First-principles data

binary-encounter-Bethe (BEB) theory on Hartree-Fock orbitals with an ωB97M-V threshold predicts that gaseous SiH3F (name: fluorosilane) (remark: not checked against measurements) has a total electron-impact ionization cross section at 200 eV of 3.90 Å², a total electron-impact ionization cross section at 500 eV of 2.35 Å² and a total electron-impact ionization cross section at 1000 eV of 1.44 Å². ωB97M-V/C-PCM//B3LYP-D4 gives the reaction of HCl with Sc(OH)₂(H₂O)–OSc(OH)₂(H₂O) (model compound for Sc₂O₃) that cleaves the Sc–O linkage in aqueous solution (3 extra explicit H2O, [preassociated etchant] = 1 M, via initial coordination of the entering group to the metal) (remark: this method missed its lab check; the metal has fewer neighbors than in many solids, so may react far more easily than its film; the metal may hold too few waters; ωB97M-V's barriers on metals are below measured ones; forms with a further bridge, which can be much lower, were left out) a Gibbs free energy barrier at 25 °C (largest rise from the reactants or any preceding minimum) of 83.1 kJ mol⁻¹ and a log10 k (Eyring, per bond, k in s⁻¹, 25 °C, 1 M preassociated etchant) of -1.8. r²SCAN on r²SCAN+rVV10 geometries gives an N atom (bonded to N and C, and to 2 Ru of the surface) of intact adsorbed benzotriazole on bare Ru(0001) (coverage 0.99 per nm²) a ground-state Bader charge of N of -0.71 e, an atoms-in-molecules (AIM) charge on N with the core vacancy present and its charge counted of -0.85 e and a change in adsorbate Bader electron population from the ground state to the core-hole state (overestimates electron transfer) of 0.91. DFT (LDA) gives rutile-type TiO₂ with 1 Al on the Ti sublattice and 1 Cl on the O sublattice per 8-formula-unit cell (most stable configuration found, fully relaxed cell, monoclinic Cm, parent rutile axes with a ≤ b, monodomain, constant strain, T = 0 K) (remark: the same calculation in r2SCAN+rVV10 missed its lab check; the cell is polar, so this may be a frozen ferroelectric's response; undoped rutile TiO2 comes out much too soft) a secant permittivity along c between ±1 MV/cm of 93.2, an induced dipole moment per unit volume at 1 MV/cm along +c or −c, whichever is dielectrically stiffer of 7.81 μC/cm2, a U_stored (1 MV/cm, E ∥ c, stiffer polarity) of 3.80 J/cm³, an induced polarization P_ind at E = 1 MV/cm (along c, softer polarity) of 8.52 μC/cm2 and a volumetric energy density stored on charging to 1 MV/cm along c with the softer bias polarity of 4.24 J/cm³. RPBE on r²SCAN geometries gives Ta_{Si} in cobalt disilicide (CoSi₂) (Fm3̄m) (remark: not checked against measurements) a solution energy of Ta relative to bulk Ta and bulk Si of 0.47 eV. HSE06-D3(BJ)//r²SCAN+rVV10 gives the reaction Co* + Cl* + C2H6(g) → Co(C2H5)* + HCl(g) at a top Co atom (originally bonded to 5 Cl) on CoCl₂ surface with (101̄4) orientation (periodic surface cell, 1.49 nm² in area) (remark: not checked against measurements; another spin state is close in energy; its electronic state is in doubt) an energy change on ligand uptake of 3.27 eV. transition-state theory on r²SCAN+rVV10 gives HfCl4 adsorbed on a full inhibitor layer of dichlorodimethylsilane (bound by SiMe2Cl2 + H* → SiC2H6Cl* + HCl; 2.6 per nm²), less one molecule per cell, on amorphous Si3N4 with 4.3 NH2 and 4.3 NH per nm² (1.16 nm² cell) (remark: not checked against measurements; one patch of a glass that a learned potential made; the slab has a lower form; with estimated vibrations) an Arrhenius parameter Ea of molecular desorption at 250 °C of 1.68 eV, a log10 of the prefactor of molecular desorption in s⁻¹ at 250 °C of 18.8, a log10 of the rate coefficient for molecular desorption in s⁻¹ at 150 °C of -1.2, a log10 of the rate coefficient for molecular desorption in s⁻¹ at 250 °C of 2.6 and a log10 of the rate coefficient for molecular desorption in s⁻¹ at 350 °C of 5.2. CCSD(T)//ωB97X-D3(BJ) gives the gas-phase dissociative electron attachment e⁻ + TeMe(NCO) → TeMe + NCO⁻ (remark: not checked against measurements) a reaction threshold energy from thermochemistry at 0 K of -1.00 eV. PBEsol on HSE06 geometries gives Pᵢ in gallium(III) phosphide (GaP) (charge 0, spin 1/2, about Cs symmetry, nucleus: P with 4 Ga at 2.33 to 2.37 Å, 4.66 Å from the atom with the most spin, mean of 2 alike) an integrated spin magnetization in the atom's Voronoi volume of 0.031 electrons. r²SCAN+rVV10 gives a 180° ferroelectric domain wall lying in the (213̄0) plane of wurtzite ZnO (IDB* model, kink interval 2½ cells, step mechanism: kink motion) (remark: this method missed its lab check) an interfacial expansion normal to the DW of 8 pm. PBE0-D3(BJ) predicts that gaseous NbCl5(PMe3) has a shortest Nb-Cl distance, centre to ligand of 2.288 angstrom, a longest niobium-chlorine distance from centre to ligand of 2.342 angstrom, a Nb-P bond distance, center to ligand of 2.696 angstrom, an IAO partial charge of the central Nb atom of 1.22 e and a QTAIM charge on the central Nb of 2.42 e. r²SCAN+rVV10 gives AlHMe2 adsorbed on bare Rh(111) (coverage 1.01 per nm², reacted: split into AlC2H6 (on Rh) and H (on Rh), 1 Al-H bond opened) (remark: this method missed its lab check; counts from the monomer, though the vapour can be largely dimers; other products may be lower) a reaction energy for chemisorption from the gas, with reaction at the surface (negative = exothermic) of -3.51 eV.